First-principles data

With r2SCAN+rVV10, we obtain for a surface Al atom (bonded to 3 N, and to As of the adsorbate; 0.1 Å below the adsorbate-free surface's top heavy atom) beside intact adsorbed AsH3 on clean AlN(10-10) (coverage 1.08 per nm²) (remark: at best metastable, as a reacted form is lower) a shortest bond length Al-N of 1.78 Å, a longest bond length Al-N of 1.87 Å and a bond length Al-As (to the adsorbate) of 2.61 Å.